Simulation summary

compound, symmetry, system, method, remark, result
orthorhombic NiPt₂Ge, #69, "r2SCAN-relaxed structure, a < b < c", r2SCAN with spin–orbit coupling, -, ballistic conductance per area (across the (001) plane) 0.125 ×10¹⁵ S/m²; ballistic conductance per area (across the (100) plane) 0.105 ×10¹⁵ S/m²; ballistic conductance per area (across the (010) plane) 0.123 ×10¹⁵ S/m²; ballistic conductance per area (across the (110) plane) 0.126 ×10¹⁵ S/m²; ballistic conductance per area (across the (101) plane) 0.121 ×10¹⁵ S/m²; ballistic conductance per area (across the (011) plane) 0.129 ×10¹⁵ S/m²
orthorhombic Pt₂Mo, #71, -, TASK, not checked against measurements; the lattice has imaginary phonons at 295 K in one or more functionals, ballistic conductance per area (across the (111) plane) 1.07 ×10¹⁵ S/m²; ballistic conductance per area (mean over all planes) 0.896 ×10¹⁵ S/m²
orthorhombic ZnRhLa, #62, "r²SCAN meta-GGA geometry, axes labelled c, a, b from longest to shortest", r2SCAN with spin–orbit coupling, -, ballistic conductance per area (across the (001) plane) 0.228 ×10¹⁵ S/m²; ballistic conductance per area (across the (100) plane) 0.269 ×10¹⁵ S/m²; ballistic conductance per area (across the (010) plane) 0.386 ×10¹⁵ S/m²; ballistic conductance per area (across the (110) plane) 0.367 ×10¹⁵ S/m²; ballistic conductance per area (across the (101) plane) 0.267 ×10¹⁵ S/m²; ballistic conductance per area (across the (011) plane) 0.381 ×10¹⁵ S/m²
Ru2P, Pnma, "r2SCAN structure, axes b < a < c", r2SCAN with spin–orbit coupling, -, ballistic conductance per area (across the (111) plane) 0.327 ×10¹⁵ S/m²
orthorhombic rhodium silicide, -, "r²SCAN meta-GGA geometry, axes labelled c, a, b from longest to shortest", r2SCAN with spin–orbit coupling, -, ballistic conductance per area (across the (001) plane) 0.235 ×10¹⁵ S/m²; ballistic conductance per area (across the (100) plane) 0.116 ×10¹⁵ S/m²; ballistic conductance per area (across the (010) plane) 0.367 ×10¹⁵ S/m²; ballistic conductance per area (across the (110) plane) 0.324 ×10¹⁵ S/m²; ballistic conductance per area (across the (101) plane) 0.175 ×10¹⁵ S/m²; ballistic conductance per area (across the (011) plane) 0.349 ×10¹⁵ S/m²
Y2Zn17, R-3m, r2SCAN structure, HSE, -, ballistic conductance per area (across the (0001) plane) 0.382 ×10¹⁵ S/m²; ballistic conductance per area (across the (10-10) plane) 0.372 ×10¹⁵ S/m²; ballistic conductance per area (across the (11-20) plane) 0.368 ×10¹⁵ S/m²; ballistic conductance per area (across the (10-11) plane) 0.378 ×10¹⁵ S/m²
cubic AlLa₃, #221, structure optimized with r2SCAN, LAK, the lattice has imaginary phonons at 295 K in one or more functionals, ballistic conductance per area (across the (001) plane) 0.596 ×10¹⁵ S/m²; ballistic conductance per area (across the (110) plane) 0.623 ×10¹⁵ S/m²; ballistic conductance per area (across the (111) plane) 0.629 ×10¹⁵ S/m²
tetragonal IrZr₂, #140, structure optimized with r2SCAN, r²SCAN, the lattice has imaginary phonons at 295 K in one or more functionals, ballistic conductance per area (across the (001) plane) 0.521 ×10¹⁵ S/m²; ballistic conductance per area (across the (100) plane) 0.506 ×10¹⁵ S/m²; ballistic conductance per area (across the (110) plane) 0.507 ×10¹⁵ S/m²; ballistic conductance per area (across the (101) plane) 0.541 ×10¹⁵ S/m²; ballistic conductance per area (across the (111) plane) 0.536 ×10¹⁵ S/m²
rock salt lutetium monosulfide, #225, -, LAK, not checked against measurements, ballistic conductance per area (across the (001) plane) 0.743 ×10¹⁵ S/m²; ballistic conductance per area (across the (110) plane) 0.812 ×10¹⁵ S/m²; ballistic conductance per area (across the (111) plane) 0.839 ×10¹⁵ S/m²; ballistic conductance per area (mean over all planes) 0.801 ×10¹⁵ S/m²
tetragonal Hg₂Sr₃, #127, structure optimized with r2SCAN, r²SCAN, "a lower, magnetic state may exist", ballistic conductance per area (across the (001) plane) 0.349 ×10¹⁵ S/m²; ballistic conductance per area (across the (100) plane) 0.260 ×10¹⁵ S/m²; ballistic conductance per area (across the (110) plane) 0.286 ×10¹⁵ S/m²; ballistic conductance per area (across the (101) plane) 0.356 ×10¹⁵ S/m²; ballistic conductance per area (across the (111) plane) 0.361 ×10¹⁵ S/m²
delta′-LiAl₃, #221, -, LAK, not checked against measurements, ballistic conductance per area (across the (001) plane) 0.897 ×10¹⁵ S/m²; ballistic conductance per area (across the (110) plane) 0.905 ×10¹⁵ S/m²; ballistic conductance per area (across the (111) plane) 0.880 ×10¹⁵ S/m²; ballistic conductance per area (mean over all planes) 0.899 ×10¹⁵ S/m²
ScIrGe, Pnma, "r2SCAN structure, axes b < a < c", r2SCAN with spin–orbit coupling, -, ballistic conductance per area (across the (111) plane) 0.145 ×10¹⁵ S/m²
Laves phase Cu₃Mg₂Si, -, -, r²SCAN, not checked against measurements, ballistic conductance per area (across the (0001) plane) 0.655 ×10¹⁵ S/m²; ballistic conductance per area (across the (10-10) plane) 0.397 ×10¹⁵ S/m²; ballistic conductance per area (across the (11-20) plane) 0.414 ×10¹⁵ S/m²; ballistic conductance per area (across the (10-11) plane) 0.484 ×10¹⁵ S/m²; ballistic conductance per area (mean over all planes) 0.512 ×10¹⁵ S/m²
orthorhombic Ga₃Zr₂, #43, "structure optimized with r2SCAN, axes chosen so that b > a > c", r²SCAN, -, ballistic conductance per area (across the (001) plane) 0.482 ×10¹⁵ S/m²; ballistic conductance per area (across the (100) plane) 0.340 ×10¹⁵ S/m²; ballistic conductance per area (across the (010) plane) 0.311 ×10¹⁵ S/m²; ballistic conductance per area (across the (110) plane) 0.338 ×10¹⁵ S/m²; ballistic conductance per area (across the (101) plane) 0.448 ×10¹⁵ S/m²; ballistic conductance per area (across the (011) plane) 0.463 ×10¹⁵ S/m²
hexagonal PbPdY, #189, structure optimized with r2SCAN, r²SCAN, -, ballistic conductance per area (across the (0001) plane) 0.438 ×10¹⁵ S/m²; ballistic conductance per area (across the (10-10) plane) 0.162 ×10¹⁵ S/m²; ballistic conductance per area (across the (11-20) plane) 0.160 ×10¹⁵ S/m²; ballistic conductance per area (across the (10-11) plane) 0.393 ×10¹⁵ S/m²
orthorhombic In₂RhLa, #63, "relaxed using the r2SCAN functional, a the shortest axis and b the longest", r2SCAN with spin–orbit coupling, -, ballistic conductance per area (across the (111) plane) 0.363 ×10¹⁵ S/m²
tetragonal In₅RhLa, #123, structure optimized with r2SCAN, r2SCAN with spin–orbit coupling, -, ballistic conductance per area (across the (001) plane) 0.326 ×10¹⁵ S/m²; ballistic conductance per area (across the (100) plane) 0.409 ×10¹⁵ S/m²; ballistic conductance per area (across the (110) plane) 0.442 ×10¹⁵ S/m²; ballistic conductance per area (across the (101) plane) 0.399 ×10¹⁵ S/m²; ballistic conductance per area (across the (111) plane) 0.422 ×10¹⁵ S/m²
Y5Ir3, P63/mcm, r2SCAN structure, GGA-PBEsol, the structure isn't fully relaxed, ballistic conductance per area (across the (0001) plane) 0.278 ×10¹⁵ S/m²; ballistic conductance per area (across the (10-10) plane) 0.226 ×10¹⁵ S/m²; ballistic conductance per area (across the (11-20) plane) 0.226 ×10¹⁵ S/m²; ballistic conductance per area (across the (10-11) plane) 0.261 ×10¹⁵ S/m²
orthorhombic Ga₃Rh, #63, "relaxed using the r2SCAN functional, a the shortest axis and b the longest", GGA-PBEsol, -, ballistic conductance per area (across the (111) plane) 0.427 ×10¹⁵ S/m²
HfRhSi, Pnma, "r2SCAN structure, axes b < a < c", LAK, -, ballistic conductance per area (across the (111) plane) 0.454 ×10¹⁵ S/m²
rhombohedral Pd₃Ca₂Ge, #166, -, r2SCAN with spin–orbit coupling, not checked against measurements, ballistic conductance per area (across the (0001) plane) 0.453 ×10¹⁵ S/m²; ballistic conductance per area (across the (10-10) plane) 0.300 ×10¹⁵ S/m²; ballistic conductance per area (across the (11-20) plane) 0.303 ×10¹⁵ S/m²; ballistic conductance per area (across the (10-11) plane) 0.319 ×10¹⁵ S/m²; ballistic conductance per area (mean over all planes) 0.362 ×10¹⁵ S/m²
C15 Mo₂Zr, #227, -, TASK, not checked against measurements, ballistic conductance per area (across the (001) plane) 0.621 ×10¹⁵ S/m²; ballistic conductance per area (across the (110) plane) 0.626 ×10¹⁵ S/m²; ballistic conductance per area (across the (111) plane) 0.609 ×10¹⁵ S/m²; ballistic conductance per area (mean over all planes) 0.624 ×10¹⁵ S/m²
BaCd2, Imma, "r2SCAN structure, axes a < b < c", HSE, -, ballistic conductance per area (across the (111) plane) 0.267 ×10¹⁵ S/m²
orthorhombic PdTiSi, #62, "r²SCAN meta-GGA geometry, axes labelled c, a, b from longest to shortest", HSE, -, ballistic conductance per area (across the (001) plane) 0.0564 ×10¹⁵ S/m²; ballistic conductance per area (across the (100) plane) 0.0459 ×10¹⁵ S/m²; ballistic conductance per area (across the (010) plane) 0.0662 ×10¹⁵ S/m²; ballistic conductance per area (across the (110) plane) 0.0625 ×10¹⁵ S/m²; ballistic conductance per area (across the (101) plane) 0.0479 ×10¹⁵ S/m²; ballistic conductance per area (across the (011) plane) 0.0646 ×10¹⁵ S/m²
hexagonal Hg₂Ca, #191, structure optimized with r2SCAN, GGA-PBEsol, -, ballistic conductance per area (across the (0001) plane) 0.505 ×10¹⁵ S/m²; ballistic conductance per area (across the (10-10) plane) 0.448 ×10¹⁵ S/m²; ballistic conductance per area (across the (11-20) plane) 0.456 ×10¹⁵ S/m²; ballistic conductance per area (across the (10-11) plane) 0.519 ×10¹⁵ S/m²
orthorhombic In₂Ir, #70, "r2SCAN-relaxed structure, a < b < c", r²SCAN, -, ballistic conductance per area (across the (111) plane) 0.558 ×10¹⁵ S/m²
tetragonal TlTe (thallium monotelluride), #140, structure optimized with r2SCAN, r²SCAN, "without dispersion, so weakly bound layers or chains may lie too far apart", ballistic conductance per area (across the (001) plane) 0.219 ×10¹⁵ S/m²; ballistic conductance per area (across the (100) plane) 0.0738 ×10¹⁵ S/m²; ballistic conductance per area (across the (110) plane) 0.0730 ×10¹⁵ S/m²; ballistic conductance per area (across the (101) plane) 0.202 ×10¹⁵ S/m²; ballistic conductance per area (across the (111) plane) 0.189 ×10¹⁵ S/m²
AlB2-type scandium diboride, -, -, GGA-PBEsol, not checked against measurements, ballistic conductance per area (across the (0001) plane) 0.694 ×10¹⁵ S/m²; ballistic conductance per area (across the (10-10) plane) 0.795 ×10¹⁵ S/m²; ballistic conductance per area (across the (11-20) plane) 0.790 ×10¹⁵ S/m²; ballistic conductance per area (across the (10-11) plane) 0.775 ×10¹⁵ S/m²; ballistic conductance per area (mean over all planes) 0.773 ×10¹⁵ S/m²
NiAs-type SnIr, -, structure optimized with r2SCAN, r²SCAN, -, ballistic conductance per area (across the (0001) plane) 0.608 ×10¹⁵ S/m²; ballistic conductance per area (across the (10-10) plane) 0.730 ×10¹⁵ S/m²; ballistic conductance per area (across the (11-20) plane) 0.717 ×10¹⁵ S/m²; ballistic conductance per area (across the (10-11) plane) 0.686 ×10¹⁵ S/m²
CrB-type yttrium monosilicide, #63, -, LAK, not checked against measurements, ballistic conductance per area (across the (001) plane) 0.689 ×10¹⁵ S/m²; ballistic conductance per area (across the (100) plane) 0.189 ×10¹⁵ S/m²; ballistic conductance per area (across the (010) plane) 0.280 ×10¹⁵ S/m²; ballistic conductance per area (across the (110) plane) 0.208 ×10¹⁵ S/m²; ballistic conductance per area (across the (101) plane) 0.530 ×10¹⁵ S/m²; ballistic conductance per area (across the (011) plane) 0.653 ×10¹⁵ S/m²
tetragonal Rh₂KAs₂, #139, structure optimized with r2SCAN, r2SCAN with spin–orbit coupling, -, ballistic conductance per area (across the (001) plane) 0.0995 ×10¹⁵ S/m²; ballistic conductance per area (across the (100) plane) 0.374 ×10¹⁵ S/m²; ballistic conductance per area (across the (110) plane) 0.362 ×10¹⁵ S/m²; ballistic conductance per area (across the (101) plane) 0.360 ×10¹⁵ S/m²; ballistic conductance per area (across the (111) plane) 0.355 ×10¹⁵ S/m²
orthorhombic GaPd₂Y, #62, "r2SCAN-relaxed structure, c < b < a", HSE, -, ballistic conductance per area (across the (111) plane) 0.452 ×10¹⁵ S/m²